Computed values

We ran harmonic transition-state theory on optB88-vdW//rev-vdW-DF2 on the reaction Co(CH3CH(CH2)CH3)(tmeda)Cl* + H* → Co(tmeda)Cl* + CH3CH(CH3)CH3* on Al/Co-terminated CoAl(110) (tmeda: tetramethylethylenediamine) (remark: the same calculation in rev-vdW-DF2 missed its lab check on barriers; the barrier may be far too high, as the path may not begin at the reactant's lowest pose; the path may not begin at the reactant's pose; further bonds break past the saddle) and found that its log10(k_rev/s⁻¹) at 300 °C, per site at unit coverages is -0.6.
When the second transition state in the aqueous cleavage of the B-O bond of [B(OH)2F-OSiH3]⁻ (a cluster model of borosilicate glass) by OH⁻ (3 further explicit waters, etchant at 1 mol/L, dissociative path; at this point: B-O forms and 2 H transfers) is calculated with B3LYP-D4/C-PCM (remark: continuum solvation is poor at so high a charge), the length of the B–O bond to the leaving group is 3.756 angstrom, the magnitude of the imaginary frequency ν‡ is 248 cm-1, the boron–oxygen separation along the forming bond is 1.994 angstrom and the angle between the forming bond and the leaving-group bond is 40 °.
When the reaction SiH3SiH* → SiH3* + SiH* on Si-terminated C54-TiSi2(111) is calculated with harmonic transition-state theory on optB88-vdW//rev-vdW-DF2 (remark: the same calculation in rev-vdW-DF2 missed its lab check on barriers; the saddle has no imaginary mode on a rigid slab), the base-10 logarithm of the forward reaction rate constant in s⁻¹ at 200 °C is 6.6, the base-10 logarithm of the forward reaction rate constant in s⁻¹ at 300 °C is 7.4, the base-10 logarithm of the forward reaction rate constant in s⁻¹ at 400 °C is 8.0 and the log10(k_rev/s⁻¹) at 300 °C, per site at unit coverages is 9.0.
We ran r2SCAN (VASP) on osmium replacing aluminum at the intrinsic stacking fault on the (111) plane in cubic Al (space group Fm-3m) and found that its relaxation volume at a bulk-like site far from the fault plane is -7.5 Å3.
When the reaction Hf(NMe2)4 → C8H23HfN4* + H* (by C-H scission; Hf(NMe2)4 = tetrakis(dimethylamido)hafnium) at a full inhibitor layer of benzotriazole (bound by benzotriazole → C6H4N3* + ½ H2; 4.7 per nm²) on clean Cu(111) (1.48 nm² supercell, gas pressure 10 Pa) is calculated with transition-state theory on rev-vdW-DF2//r2SCAN+rVV10 (remark: not checked against measurements; a surface atom is drawn up, over an unknown barrier; from a constrained structure, not a true saddle; the final products' energy is unknown; with estimated vibrations), the log10 of the site-normalized net reaction rate in s⁻¹ at 150 °C, with competing channels neglected is -43.2, the log10 of the site-normalized net reaction rate in s⁻¹ at 250 °C, with competing channels neglected is -36.0 and the log10 of the site-normalized net reaction rate in s⁻¹ at 350 °C, with competing channels neglected is -31.0.
When wurtzite AlN co-doped with Hf on 8.33% of cation sites and C on 8.33% of anion sites (no applied stress, one quasirandom Al44Hf4C4N44 supercell, lowest-energy route found for polarity inversion of 48 f.u., path unconstrained) is calculated with HSE06 on r2SCAN+rVV10 geometries (remark: not checked against measurements), the energy barrier to polarisation reversal, ΔEb is 84.9 meV per formula unit.
When an isolated pair of neutral He and Ni atoms (lowest electronic state found) is calculated with scalar-relativistic r2SCAN, the energy of the next electron configuration found above the lowest at 1.1 Å separation is 0.88 eV, the energy of the next electron configuration found above the lowest at 1.2 Å separation is 0.47 eV, the energy of the next electron configuration found above the lowest at 1.3 Å separation is 0.20 eV, the energy of the next electron configuration found above the lowest at 1.4 Å separation is 0.03 eV, the energy of the next electron configuration found above the lowest at 1.5 Å separation is 0.08 eV and the energy of the next electron configuration found above the lowest at 1.6 Å separation is 0.15 eV.
We ran ωB97M-V//r2SCAN+rVV10 on an inhibitor layer of butylphosphonic acid (bound by BuPO3H2 → PC4H10O3* + H*) on AlN(0001), with NH2 on three in four of the top Al atoms and NH3 on the rest (1.00 nm² cell) (remark: r2SCAN+rVV10 missed its lab check on layers' densities and losses; the polar slab has an unscreened field; this layer may not form) and found that its saturation uptake per unit area, until sites run out or further molecules gain over 0.5 eV less than the first is 4.0 molecules per nm².
We ran ωB97M-V//ωB97X-D3(BJ) on the gas-phase dissociative ionization e⁻ + Bi(NMe2) → Bi + NMe2⁺ + 2 e⁻ (remark: not checked against measurements; a ground state's spin is unsure; the ion is taken intact, though it has a lower isomer) and found that its thermodynamic threshold (T = 0 K) is 10.38 eV.
We ran r2SCAN on HSE06 geometries on the C-N pair (C_Al–N_O) in α-Al2O3 (charge +1, spin 1/2, about C1 symmetry, nucleus: Al with 5 O at 1.84 to 1.97 Å and 1 N at 2.05 Å, 2.05 Å from the atom with the most spin) (remark: this charge is never the stable one; the isotropic part lacks core polarization) and found that its isotropic component of the aluminum-27 hyperfine interaction is -12.2 MHz and its axial part b of the aluminum-27 hyperfine interaction (A∥ = A_iso + 2b) is 1.18 MHz.
When the CsCl-type NiAl(110) / about 10 Å of melt-quenched W2C / CsCl-type NiAl(110) junction (lowest-energy of 3 small samples, layers listed bottom to top, close-packed rows parallel) is calculated with r2SCAN + Landauer transport (remark: this method missed its lab check on sharp joins of pure metals; a learned potential made the glass; the film is partly ordered), the specific resistance (resistance × area) is 2.88 fΩ m², the mean reflection coefficient for electrons is 74.8 % and the ballistic Landauer conductance per unit area is 0.2601 ×10¹⁵ S/m².
We ran r2SCAN+rVV10 on Ga,F-codoped polar orthorhombic Hf0.5Zr0.5O2 (Pca2₁) with Ga on 3.12% of cation sites and F on 1.56% of anion sites (fully relaxed Zr16Hf15GaO63F supercell, one special quasi-random structure) and found that its mean qB(Ga) is 2.01 e, its mean qB(Hf) is 2.73 e, its mean qB(Zr) is 2.69 e, its mean qB(O) is -1.35 e and its mean qB(F) is -0.81 e.